DFT results

dissociation of gaseous C2F3⁺ into CF2C and F⁺, parent molecule: trifluorovinyl radical; ωB97M-V//ωB97X-D3(BJ) (remark: not checked against measurements; a ground state's spin is unsure); D(0 K): 11.97 eV
CH2NCCH/Ru(10-11); rev-vdW-DF2 (remark: this method missed its lab check on binding energies); ΔG_ads (harmonic approximation, 200 °C, 10 Pa): -3.13 eV; ΔG_ads (harmonic approximation, 300 °C, 10 Pa): -2.83 eV; ΔG_ads (harmonic approximation, 400 °C, 10 Pa): -2.52 eV
clean 2×1-reconstructed Si(001) surface, gain peak (mostly the symmetric B-H stretch of BH2 bonded to Ge) in the infrared difference spectrum (after less before, reacting groups only, field normal to the surface, 20 cm-1 line width) of the step BH3(g) → BH2* + H* (at neighbouring atoms of two dimers in one row (bare Si and bare Ge)), supercell cross-section 2.4 nm²; r2SCAN+rVV10 (remark: not checked against measurements; this method's intensities are noisy on Si and Ge, and weak ones by twofold or more; the product may have lower forms); IR intensity increase ΔI per cell, as one line of the same peak height: 20 km/mol
gas-phase reaction SiMe3(NMe2) → SiMe2(NMe2) + Me; r2SCAN-D4//PBE0-D3(BJ); BDE at 298 K: 346.2 kJ mol⁻¹
amorphous Si3N4 with 4.3 NH2 and 4.3 NH per nm², carrying the product of Mo(C6H6)2 → Mo(C6H6)* + C6H6, reaction Mo(C6H6)* + H2 → MoH(C6H6)* + H* (with that H on an atom that held the fragment, with further changes of bonds), 1.16 nm² periodic slab, gas held at 10 Pa; transition-state theory on HSE06-D3(BJ)//r2SCAN+rVV10 (remark: not checked against measurements; a lower path may exist; includes a rearrangement of the surface; its edge-sharing tetrahedra may be unusually reactive; one patch of a glass that a learned potential made; the adsorbed molecule has a nearly broken bond; the precursor's own reaction is doubtful; the slab has a lower form); Arrhenius activation energy referenced to the adsorbed state at 250 °C: 1.53 eV; base-10 logarithm of the unimolecular rate constant from the adsorbed state in s⁻¹ at 250 °C: -1.8; log10(r_fwd / s⁻¹) per site at 250 °C, reverse reaction neglected: -10.8
R3m InGaZnO4 with 11.1% of the Zn atoms replaced by W (1.4×10²¹ cm⁻³), Ga/Zn layer-ordered crystal, periodic neutral dopants on Cs sites, pristine r2SCAN cell, no SOC; HSE06 on r2SCAN geometries (remark: not checked against measurements; one dopant per cell can't show mixed charge states); free-electron density normalized to the dopant density (n/N_dop): 2
reaction Mo(PhEt)* + O* → Mo(cyclo[C(CHCH3)CHCHCHCHCH])* + OH* on Mo(321), PhEt: ethylbenzene; harmonic transition-state theory on optB88-vdW//rev-vdW-DF2 (remark: the same calculation in rev-vdW-DF2 missed its lab check on barriers); log10 of the site-normalized forward rate constant in s⁻¹ at unit coverages, 200 °C: -4.4; log10 of the site-normalized forward rate constant in s⁻¹ at unit coverages, 300 °C: -1.3; log10 of the site-normalized forward rate constant in s⁻¹ at unit coverages, 400 °C: 0.9; log10 of the reverse reaction rate per site in s⁻¹ at unit coverages and 300 °C: -0.2
formation of the WHCl4⁺/H⁻ ion pair in electron collisions with free WH2Cl4 molecules; CCSD(T)//ωB97X-D3(BJ) (remark: not checked against measurements); 0 K thermochemical limit for the reaction: 9.45 eV
rearranged form of amorphous SiO2 with F, one impact of a neutral 25 eV Ar atom, incident along the normal, aimed at a point 0.1 Å from the middle of the widest gap between the top atoms, on a line that passes 1.84 Å from F 0.5 Å below the top and 1.56 Å from O 1.2 Å below the top, slab at 0 K, depths below the host's highest atom, negative above it; r2SCAN molecular dynamics (remark: the total energy wasn't well conserved; one trajectory, not a mean; a learned potential made the glass); E_kin,slab(t = 1.2 fs): 0.00 eV; E_kin,slab(t = 7.1 fs): 0.00 eV; E_kin,slab(t = 13 fs): 0.02 eV; E_kin,slab(t = 19.2 fs): 0.30 eV; E_kin,slab(t = 25.8 fs): 2.05 eV; E_kin,slab(t = 32.8 fs): 4.05 eV
hexagonal pentatitanium trisilicide (space group P63/mcm, hexagonal), vacancy-assisted lithium migration, substitutional on the Ti site, paired with a Ti vacancy, chemical potentials limited by the elemental phases or spontaneous vacancy formation, competing compounds neglected; RPBE on r2SCAN geometries (remark: the same calculation in r2SCAN missed its lab check; diffusion in real samples may be far faster); activation energy for diffusion including vacancy formation in the titanium-rich limit: 4.99 eV; activation energy for diffusion including vacancy formation in the silicon-rich limit: 3.79 eV
pristine surface of amorphous InGaZnO4, intact adsorbed aniline, surface coverage 0.86 nm⁻²; r2SCAN on r2SCAN+rVV10 geometries (remark: one small patch, and a learned potential made the glass); adsorbate-induced vacuum level shift relative to the adsorbate-free surface: -1.03 eV
tetragonal copper dialuminide (space group I4/mcm, tetragonal), suspended (110)-oriented film, 0.99 nm in thickness,, ordered fluorine adsorption at 4.9 atoms/nm² on the upper face of a slab of 9 atomic planes, each side ending in Al initially 1.35 Å from the Al plane beneath; PBEsol on rescaled r2SCAN geometries (remark: this method missed its lab check on elements' work functions); average work function of the top and bottom surfaces: 4.36 eV
polar Pca2₁ phase of ZrO2 with 6.25 cat.% Ga and compensating vacancies on 1.56% of O sites, zero pressure, single Zr30Ga2O63 SQS realization, uniform (no nucleation or domain walls) switching via Pbcm with through-plane O displacement past the cations; r2SCAN+rVV10; mean anion shift relative to the cation sublattice: 0.764 angstrom; path-averaged Z* per anion: -2.01 e
a Si dangling bond (backed by three Si) with added H near the interface of HfO2 on Si(001), 0.6 Å into the Si from interface 1, the upper (001) face of Si against HfO2; DFT-r2SCAN (remark: one site in one model; shallow levels aren't counted; a lower structure may be missing); thermodynamically stable charge state across the entire band gap of Si: 0.00 e
reaction SiCl* → Cl* + Si* on Ni/Si-terminated NiSi(010) (axes b < a < c); harmonic transition-state theory on rev-vdW-DF2 (remark: this method missed its lab check on barriers; the saddle is mainly another motion than the bond's breaking); log10(k1/s⁻¹), forward step, T = 200 °C: 7.3; log10(k1/s⁻¹), forward step, T = 300 °C: 8.2; log10(k1/s⁻¹), forward step, T = 400 °C: 8.8; log10 of the reverse reaction rate per site in s⁻¹ at unit coverages and 300 °C: 8.4
wurtzite zinc(II) oxide (space group P63mc, hexagonal), oxygen-site sulfur next to hydrogen at an interstitial site, charge +1, atom: S with 4 Zn at 2.22 to 2.31 Å, part of the defect; HSE06 ΔSCF on r2SCAN geometries (remark: such values missed their lab check, which had only other elements); S 2p binding energy minus that of sulfur substituting for oxygen in charge state 0: 0.73 eV
near-interface oxygen vacancy in a-HfO2/a-InGaZn4O7, z = 0.2 Å into amorphous HfO2, with z = 0 at interface 1; HISS (remark: one site in one model; one charge is only metastable; the defect moves or rebonds away from this site; includes a wider rearrangement of the stack; a lower structure may be missing; the same calculation in HSE06 missed its lab check); (+2/+1) charge transition level above the a-InGaZn4O7 VBM: 6.03 eV
intermediate in the aqueous oxidation of the Si-H bond of Si(OSiH3)3-H (a cluster model of silicon's native oxide) by H2O2 with HCl, 3 further explicit waters, etchant at 1 mol/L, its parts already together, multistep oxidation; at this point: adduct; B3LYP-D4/C-PCM; internuclear distance of the scissile Si–H bond to the leaving group: 1.484 angstrom
the reaction CH2CHCH* + O* → CH2CHC* + OH* on Ir(111); optB88-vdW//rev-vdW-DF2 (remark: not checked against measurements); energy change of the surface reaction, each species adsorbed on its own: 0.09 eV
adsorbed GeCl4 on amorphous HfO2 at an OH coverage of 6.7 groups per nm², adsorbed without dissociation, 0.84/nm²; r2SCAN+rVV10 (remark: one small patch, and a learned potential made the glass; at best metastable, as a reacted form is lower in r2SCAN+rVV10); minimum Cl-Hf distance between adsorbate Cl and surface Hf: 2.71 angstrom; minimum Ge-O distance between adsorbate Ge and surface O: 1.92 angstrom; shortest O-H···Cl hydrogen bond length, from surface H to acceptor Cl: 2.21 angstrom; largest change in Ge-Cl bond length on adsorption: 0.260 angstrom
interstitial O near the interface of SiO2 on Si(001) under 1.5% biaxial compression, Δz = 0.1 Å into Si from interface 1, 2 Si bonded in the 0 state, 2 Si in the -2 state; DFT-HSE06 (remark: one site in one model); total spin magnetic moment (q = -2): 0.00 μB; d_min of the O atom (bond to Si, q = -2): 1.616 angstrom; net atomic charge on the O atom from IAO population analysis, charge state -2: -0.92 e
the gas-phase ligand exchange TiF4 + BCl3 → TiClF3 + BCl2F; transition-state theory with Eckart tunneling on r2SCAN-D4//ωB97X-D3(BJ) (remark: not checked against measurements; part of the path wasn't followed, so the barrier may be higher); log₁₀ of the second-order rate constant (cm³ molecule⁻¹ s⁻¹) in the infinite-pressure limit at 100 °C: -16.0; log₁₀ of the second-order rate constant (cm³ molecule⁻¹ s⁻¹) in the infinite-pressure limit at 200 °C: -15.5; log₁₀ of the second-order rate constant (cm³ molecule⁻¹ s⁻¹) in the infinite-pressure limit at 300 °C: -15.1; log₁₀ of the second-order rate constant (cm³ molecule⁻¹ s⁻¹) in the infinite-pressure limit at 400 °C: -14.8
TiF2* → TiF* + F* on C49 TiSi2(021) (Si-terminated, a < c < b setting); RPBE//rev-vdW-DF2 (remark: the surface itself rearranges); activation barrier relative to the adsorbed reactant: 0.39 eV
gas-phase ion-pair formation e⁻ + BMe(NH2) → B(NH2)⁺ + CH3⁻ + e⁻; B2GP-PLYP-D3(BJ)//ωB97X-D3(BJ) (remark: not checked against measurements); 0 K thermochemical limit for the reaction: 11.85 eV